When W4Ag3 [Fmm2] (-4.5% uniaxial strain along [001], other dimensions held) is calculated with EAM (force field), the energy relative to the unstrained structure is 34.72 meV/atom and the uniaxial stress (+ tensile, − compressive) is -15.46 GPa.
We ran PBEsol on RbCl [Pm-3m] (-2.4% biaxial strain in the (110) plane) and found that its energy relative to the unstrained structure is 4.891 meV/atom and its average in-plane stress (tensile positive) is -1.110 GPa.